| Compound | Case | Method | Remark | Result |
|---|---|---|---|---|
| amorphous In-Ga-Zn-O (In:Ga:Zn = 1:3:2) | O atom (bonded to 1 In, 1 Ga and 2 Zn at 1.84 to 2.62 Å), pristine structure from quench run 5 | DFT-r2SCAN | such values missed their lab check; a learned potential made the glass | ¹⁷O quadrupole coupling C_Q (eQV_zz/h) -2.80 MHz; EFG asymmetry parameter η 0.68 |
| amorphous In-Ga-Zn-O (In:Ga:Zn = 5:1:6) | O atom (bonded to 2 In, 1 Ga and 1 Zn; 3.89 Å from the defect) at interstitial H (charge +1; as a hydroxyl; nearest metals Zn at 2.5 Å, Zn at 2.6 Å, In at 2.7 Å, In at 3.0 Å and Zn at 3.3 Å) | DFT-r2SCAN | such values missed their lab check; a learned potential made the glass; the sign means little, as η is near 1 | ¹⁷O quadrupole coupling C_Q (eQV_zz/h) -2.95 MHz; EFG asymmetry parameter η 0.91 |
| underdense amorphous InGaZnO4 of density 5.53 g/cm³ | O atom (bonded to 1 In, 1 Ga and 2 Zn; 2.88 Å from the defect) at interstitial H (charge -1; as a hydroxyl; nearest metals Zn at 2.3 Å, In at 2.6 Å, Zn at 2.9 Å, In at 2.9 Å and Ga at 2.9 Å) | HSE06 on r2SCAN geometries | such values missed their lab check; a learned potential made the glass; metals trap two of the electrons, and in HSE06 such forms are almost never as stable as charge +1; the sign means little, as η is near 1 | ¹⁷O quadrupole coupling C_Q (eQV_zz/h) 4.22 MHz |
| amorphous In-Ga-Zn-O (In:Ga:Zn = 2:3:1) | O atom (bonded to 1 In and 3 Ga; 2.61 Å from the defect) at an O vacancy holding one H (charge -1; as H on metal; the missing O was bonded to 1 In and 2 Ga; nearest metals Ga at 1.8 Å, Ga at 1.8 Å, In at 2.1 Å, Ga at 3.6 Å and Ga at 3.6 Å) | HSE06 on r2SCAN geometries | such values missed their lab check; a learned potential made the glass; it may ionize in a larger cell; metals trap two of the electrons, and in HSE06 such forms are almost never as stable as charge +1 | ¹⁷O quadrupole coupling C_Q (eQV_zz/h) 1.79 MHz |
| amorphous In-Ga-Zn oxide (In:Ga:Zn = 10:1:1) | O atom (bonded to 3 In; 3.90 Å from the defect) at interstitial H (charge -1; as H on metal; nearest metals In at 1.9 Å, In at 1.9 Å, In at 2.4 Å, Zn at 2.7 Å and In at 3.0 Å) | HSE06 on r2SCAN geometries | such values missed their lab check; a learned potential made the glass; usually not the lowest form at this charge; the sign means little, as η is near 1 | ¹⁷O quadrupole coupling C_Q (eQV_zz/h) 2.81 MHz |
| amorphous In-Ga-Zn-O (In:Ga:Zn = 1:4:1) | O atom (bonded to 1 In and 2 Ga at 1.84 to 2.46 Å), pristine structure from quench run 1 | HSE06 on r2SCAN geometries | such values missed their lab check; a learned potential made the glass | ¹⁷O quadrupole coupling C_Q (eQV_zz/h) -3.56 MHz |
| amorphous In-Ga-Zn oxide (In:Ga:Zn = 1:1:2) | O atom (bonded to 1 In, 1 Ga and 1 Zn; 2.86 Å from the defect) at interstitial H (charge +1; as a hydroxyl; nearest metals Ga at 2.5 Å, Zn at 2.6 Å, Zn at 2.6 Å, Ga at 2.7 Å and In at 2.7 Å) | LAK on r2SCAN geometries | such values missed their lab check; a learned potential made the glass | ¹⁷O quadrupole coupling C_Q (eQV_zz/h) -2.72 MHz |
| amorphous In-Ga-Zn-O (In:Ga:Zn = 3:1:1) | O atom (bonded to 2 In, 1 Ga and 1 Zn; 3.76 Å from the defect) at an O vacancy holding one H (charge +1; as H on metal; the missing O was bonded to 2 In, 1 Ga and 1 Zn; nearest metals Ga at 1.9 Å, In at 2.4 Å, In at 2.5 Å, Zn at 2.6 Å and In at 3.4 Å) | DFT-r2SCAN | such values missed their lab check; a learned potential made the glass | ¹⁷O quadrupole coupling C_Q (eQV_zz/h) 2.46 MHz; EFG asymmetry parameter η 0.46 |
| amorphous Ga-Zn oxide (Ga:Zn = 1:1) | O atom (bonded to 3 Ga; 2.89 Å from the defect) at interstitial H (charge +1; as a hydroxyl; nearest metals Ga at 2.2 Å, Zn at 2.4 Å, Zn at 2.5 Å, Zn at 2.6 Å and Ga at 2.7 Å) | HSE06 on r2SCAN geometries | such values missed their lab check; a learned potential made the glass | ¹⁷O quadrupole coupling C_Q (eQV_zz/h) 6.16 MHz |
| amorphous In-Ga-Zn oxide (In:Ga:Zn = 5:1:3) | O atom (bonded to 2 In, 1 Ga and 1 Zn; 3.88 Å from the defect) at interstitial H (charge +1; as a hydroxyl; nearest metals In at 2.6 Å, Zn at 2.6 Å, In at 2.6 Å, In at 2.6 Å and In at 2.7 Å) | HSE06 on r2SCAN geometries | such values missed their lab check; a learned potential made the glass | ¹⁷O quadrupole coupling C_Q (eQV_zz/h) 1.97 MHz |
| amorphous In-Ga-Zn-O (In:Ga:Zn = 2:1:1) | O atom (bonded to 2 In and 1 Ga; 3.39 Å from the defect) at an O vacancy (charge 0; the missing O was bonded to 3 In and 1 Ga; nearest metals In at 1.8 Å, Ga at 1.9 Å, In at 2.6 Å, In at 3.4 Å and In at 3.6 Å) | LAK on r2SCAN geometries | such values missed their lab check; a learned potential made the glass | ¹⁷O quadrupole coupling C_Q (eQV_zz/h) 4.28 MHz |
| amorphous In-Ga-Zn-O (In:Ga:Zn = 4:2:3) | O atom (bonded to 4 Zn; 3.81 Å from the defect) at an O vacancy (charge +2; the missing O was bonded to 1 In, 1 Ga and 2 Zn; nearest metals Zn at 2.3 Å, Zn at 2.3 Å, Ga at 2.9 Å, Ga at 3.2 Å and In at 3.7 Å) | LAK on r2SCAN geometries | such values missed their lab check; a learned potential made the glass; includes a lasting rearrangement of the glass | ¹⁷O quadrupole coupling C_Q (eQV_zz/h) 1.36 MHz |
| amorphous In-Ga-Zn oxide (In:Ga:Zn = 3:1:2) | O atom (bonded to 2 In and 1 Zn; to 1 In, 1 Ga and 1 Zn without the defect; 2.08 Å from the defect) at interstitial H (charge -1; as a hydroxyl; nearest metals Ga at 2.3 Å, In at 2.7 Å, In at 2.7 Å, Zn at 3.1 Å and In at 3.2 Å) | LAK on r2SCAN geometries | such values missed their lab check; a learned potential made the glass; metals trap two of the electrons, and in HSE06 such forms are almost never as stable as charge +1; includes a lasting rearrangement of the glass | ¹⁷O quadrupole coupling C_Q (eQV_zz/h) 4.08 MHz |
| amorphous In-Ga-Zn-O (In:Ga:Zn = 2:1:2) | O atom (bonded to 1 In, 1 Ga and 2 Zn at 1.83 to 2.26 Å), pristine structure from quench run 2 | r2SCAN with semicore states | such values missed their lab check; a learned potential made the glass | ¹⁷O quadrupole coupling C_Q (eQV_zz/h) -1.38 MHz |
| amorphous In-Ga-Zn-O (In:Ga:Zn = 1:1:4) | O atom (bonded to 4 Zn at 1.89 to 2.08 Å), pristine structure from quench run 4 | r2SCAN with semicore states | such values missed their lab check; a learned potential made the glass | ¹⁷O quadrupole coupling C_Q (eQV_zz/h) 2.08 MHz |
| amorphous In-Zn oxide (In:Zn = 1:1) | O atom (bonded to 1 In and 3 Zn; 3.51 Å from the defect) at interstitial H (charge -1; as a hydroxyl; nearest metals In at 2.3 Å, In at 2.7 Å, Zn at 2.8 Å, In at 2.8 Å and Zn at 3.0 Å) | DFT-r2SCAN | such values missed their lab check; a learned potential made the glass; it may ionize in a larger cell; metals trap two of the electrons, and in HSE06 such forms are almost never as stable as charge +1; includes a lasting rearrangement of the glass | ¹⁷O quadrupole coupling C_Q (eQV_zz/h) 1.76 MHz; EFG asymmetry parameter η 0.76 |
| amorphous In-Ga-Zn oxide (In:Ga:Zn = 2:1:3) | O atom (bonded to 1 In and 3 Zn; 3.14 Å from the defect) at interstitial H (charge -1; as H on metal; nearest metals In at 1.8 Å, In at 2.5 Å, In at 2.9 Å, In at 3.2 Å and Zn at 3.3 Å) | LAK on r2SCAN geometries | such values missed their lab check; a learned potential made the glass; usually not the lowest form at this charge | ¹⁷O quadrupole coupling C_Q (eQV_zz/h) -2.56 MHz |
| indium gallium oxide (amorphous, 1 In per 2 Ga) | O atom (bonded to 3 In and 1 Ga; 2.43 Å from the defect) at interstitial H (charge -1; as H on metal; nearest metals Ga at 1.8 Å, In at 1.9 Å, In at 2.7 Å, Ga at 2.9 Å and Ga at 3.4 Å) | HSE06 on r2SCAN geometries | such values missed their lab check; a learned potential made the glass; usually not the lowest form at this charge | ¹⁷O quadrupole coupling C_Q (eQV_zz/h) 1.64 MHz |
| amorphous In-Ga-Zn oxide (In:Ga:Zn = 1:2:1) | O atom (bonded to 3 Ga; 3.13 Å from the defect) at interstitial H (charge -1; as H on metal; nearest metals Zn at 1.8 Å, In at 1.9 Å, Zn at 2.8 Å, Ga at 3.0 Å and Zn at 3.2 Å) | DFT-r2SCAN | such values missed their lab check; a learned potential made the glass; usually not the lowest form at this charge; includes a lasting rearrangement of the glass | ¹⁷O quadrupole coupling C_Q (eQV_zz/h) 4.71 MHz; EFG asymmetry parameter η 0.43 |
| indium zinc oxide (amorphous, 5 In per 1 Zn) | O atom (bonded to 4 In and 1 Zn; 3.44 Å from the defect) at an O vacancy holding two H (charge +2; as one H on metal and a hydroxyl; the missing O was bonded to 4 In and 1 Zn; nearest metals Zn at 2.0 Å, In at 2.3 Å, In at 2.6 Å, In at 2.7 Å and In at 2.8 Å) | HSE06 on r2SCAN geometries | such values missed their lab check; a learned potential made the glass | ¹⁷O quadrupole coupling C_Q (eQV_zz/h) -2.13 MHz |
| amorphous In-Ga-Zn-O (In:Ga:Zn = 3:2:1) | O atom (bonded to 2 In and 1 Ga; 2.78 Å from the defect) at an O vacancy holding two H (charge +2; as one H on metal and a hydroxyl; the missing O was bonded to 2 In, 1 Ga and 1 Zn; nearest metals Ga at 1.9 Å, Zn at 2.4 Å, In at 2.7 Å, In at 3.0 Å and In at 3.7 Å) | HSE06 on r2SCAN geometries | such values missed their lab check; a learned potential made the glass | ¹⁷O quadrupole coupling C_Q (eQV_zz/h) 5.19 MHz |
| indium gallium oxide (amorphous, 1 In per 5 Ga) | O atom (bonded to 1 In and 2 Ga at 1.84 to 2.11 Å), pristine structure from quench run 1 | DFT-r2SCAN | such values missed their lab check; a learned potential made the glass | ¹⁷O quadrupole coupling C_Q (eQV_zz/h) 5.60 MHz; EFG asymmetry parameter η 0.26 |
| indium zinc oxide (amorphous, 1 In per 3 Zn) | O atom (bonded to 1 In and 3 Zn; 3.96 Å from the defect) at an O vacancy (charge 0; the missing O was bonded to 1 In and 3 Zn; nearest metals In at 1.7 Å, Zn at 1.8 Å, Zn at 1.9 Å, Zn at 2.3 Å and Zn at 3.4 Å) | LAK on r2SCAN geometries | such values missed their lab check; a learned potential made the glass | ¹⁷O quadrupole coupling C_Q (eQV_zz/h) 1.43 MHz |
| amorphous In-Ga-Zn oxide (In:Ga:Zn = 1:3:6) | O atom (bonded to 1 Ga and 2 Zn; 2.89 Å from the defect) at an O vacancy holding one H (charge -1; as H on metal; the missing O was bonded to 1 In and 2 Zn; nearest metals Zn at 1.8 Å, In at 2.1 Å, Zn at 2.8 Å, Zn at 2.8 Å and Zn at 3.0 Å) | LAK on r2SCAN geometries | such values missed their lab check; a learned potential made the glass; it may ionize in a larger cell; metals trap two of the electrons, and in HSE06 such forms are almost never as stable as charge +1 | ¹⁷O quadrupole coupling C_Q (eQV_zz/h) 2.04 MHz |